First-principles data

## LaScNi2Ga2 intermetallic (P-3m1, trigonal)
r2SCAN meta-GGA results
density of states within about 0.2 eV of the Fermi level: 0.835 states/eV per atom
Drude plasma energy (mean over directions): 3.533 eV
Drude plasma energy (in the basal plane): 3.780 eV
Drude plasma energy (along c): 2.978 eV
resistivity times mean free path, ρλ (mean over directions): 14.94 10⁻¹⁶ Ω m²
resistivity times mean free path, ρλ (in the basal plane): 14.22 10⁻¹⁶ Ω m²